| Compound | Functional | Remark | Result |
|---|---|---|---|
| amorphous Ge33In11Te56 | r2SCAN+rVV10 | a learned potential made the glass | harmonic heat capacity (500 K) 0.228 J/(g K); harmonic heat capacity (600 K) 0.229 J/(g K) |
| amorphous N55Si45 at 2.443 g/cm³ | r2SCAN+rVV10 | a learned potential made the glass | harmonic heat capacity (100 K) 0.174 J/(g K); harmonic heat capacity (150 K) 0.331 J/(g K); harmonic heat capacity (200 K) 0.479 J/(g K); harmonic heat capacity (250 K) 0.607 J/(g K); harmonic heat capacity (300 K) 0.713 J/(g K); harmonic heat capacity (400 K) 0.869 J/(g K) |
| a-Si₀.₆La₀.₄O₁.₈ | r2SCAN+rVV10 | a learned potential made the glass | harmonic heat capacity (100 K) 0.203 J/(g K); harmonic heat capacity (150 K) 0.294 J/(g K); harmonic heat capacity (200 K) 0.365 J/(g K); harmonic heat capacity (250 K) 0.422 J/(g K); harmonic heat capacity (300 K) 0.468 J/(g K); harmonic heat capacity (400 K) 0.534 J/(g K) |
| a-SiSrOxNy (Si:Sr = 81:19, O:N = 44:56) | r2SCAN+rVV10 | a learned potential made the glass | harmonic heat capacity (500 K) 0.794 J/(g K); harmonic heat capacity (600 K) 0.844 J/(g K) |
| a-SiCaOxNy (Si:Ca = 57:43, O:N = 69:31) | r2SCAN+rVV10 | a learned potential made the glass | harmonic heat capacity (500 K) 0.900 J/(g K); harmonic heat capacity (600 K) 0.948 J/(g K) |
| amorphous W₀.₆₃B₀.₃₇ alloy | r2SCAN meta-GGA | a learned potential made the glass | harmonic heat capacity (500 K) 0.191 J/(g K); harmonic heat capacity (600 K) 0.196 J/(g K) |
| a-Si-H (28 at.% H, balance Si, mass density 2.260 g cm⁻³) | r2SCAN+rVV10 | a learned potential made the glass | harmonic heat capacity (100 K) 0.311 J/(g K); harmonic heat capacity (150 K) 0.483 J/(g K); harmonic heat capacity (200 K) 0.626 J/(g K); harmonic heat capacity (250 K) 0.736 J/(g K); harmonic heat capacity (300 K) 0.817 J/(g K); harmonic heat capacity (400 K) 0.922 J/(g K) |
| a-Zr₀.₃₅La₀.₁₃Te₀.₅₂O₁.₉₃₅ | r2SCAN+rVV10 | a learned potential made the glass | harmonic heat capacity (100 K) 0.180 J/(g K); harmonic heat capacity (150 K) 0.257 J/(g K); harmonic heat capacity (200 K) 0.315 J/(g K); harmonic heat capacity (250 K) 0.357 J/(g K); harmonic heat capacity (300 K) 0.388 J/(g K); harmonic heat capacity (400 K) 0.427 J/(g K) |
| a-Hf₀.₄Ta₀.₃₅Ba₀.₂₅O₁.₉₂₅ | r2SCAN+rVV10 | a learned potential made the glass | harmonic heat capacity (100 K) 0.134 J/(g K); harmonic heat capacity (150 K) 0.187 J/(g K); harmonic heat capacity (200 K) 0.228 J/(g K); harmonic heat capacity (250 K) 0.258 J/(g K); harmonic heat capacity (300 K) 0.281 J/(g K); harmonic heat capacity (400 K) 0.310 J/(g K) |
| a-C-H (19 at.% H, balance C, mass density 2.482 g cm⁻³) | r2SCAN+rVV10 | a learned potential made the glass | harmonic heat capacity (500 K) 1.37 J/(g K); harmonic heat capacity (600 K) 1.58 J/(g K) |
| amorphous Co₀.₇₃Mo₀.₀₆B₀.₂₁ alloy | r2SCAN meta-GGA | a learned potential made the glass | harmonic heat capacity (500 K) 0.461 J/(g K); harmonic heat capacity (600 K) 0.469 J/(g K) |
| amorphous Si62H22B16 at 1.981 g/cm³ | r2SCAN+rVV10 | a learned potential made the glass | harmonic heat capacity (500 K) 1.05 J/(g K); harmonic heat capacity (600 K) 1.10 J/(g K) |
| a-In₀.₃₂Zn₀.₃Zr₀.₂₃Hf₀.₁₅O₁.₅₄ | r2SCAN+rVV10 | a learned potential made the glass | harmonic heat capacity (500 K) 0.447 J/(g K); harmonic heat capacity (600 K) 0.459 J/(g K) |
| amorphous Ge15As11Se55S19 | r2SCAN+rVV10 | a learned potential made the glass | harmonic heat capacity (100 K) 0.233 J/(g K); harmonic heat capacity (150 K) 0.284 J/(g K); harmonic heat capacity (200 K) 0.312 J/(g K); harmonic heat capacity (250 K) 0.328 J/(g K); harmonic heat capacity (300 K) 0.338 J/(g K); harmonic heat capacity (400 K) 0.348 J/(g K) |
| amorphous Zr₀.₆₃Ti₀.₃₇ alloy | r2SCAN meta-GGA | a learned potential made the glass; some cells are partly ordered | harmonic heat capacity (100 K) 0.231 J/(g K); harmonic heat capacity (150 K) 0.278 J/(g K); harmonic heat capacity (200 K) 0.300 J/(g K); harmonic heat capacity (250 K) 0.310 J/(g K); harmonic heat capacity (300 K) 0.317 J/(g K); harmonic heat capacity (400 K) 0.323 J/(g K) |
| a-Si–B–C (34 at.% Si, 44 at.% B and 22 at.% C, mass density 2.098 g cm⁻³) | r2SCAN+rVV10 | a learned potential made the glass; the alloy has partly unmixed | harmonic heat capacity (100 K) 0.239 J/(g K); harmonic heat capacity (150 K) 0.446 J/(g K); harmonic heat capacity (200 K) 0.632 J/(g K); harmonic heat capacity (250 K) 0.787 J/(g K); harmonic heat capacity (300 K) 0.911 J/(g K); harmonic heat capacity (400 K) 1.09 J/(g K) |